Simulation summary

r2SCAN meta-GGA predicts that Mo diffusion along the Σ3 (112)[1-10] symmetric tilt grain boundary in bcc W (remark: this method missed its lab check) has a Mo–V pair migration energy along [1-10] (W sites) of 1.76 eV and a Mo–V pair migration energy along [11-1] (W sites) of 1.58 eV.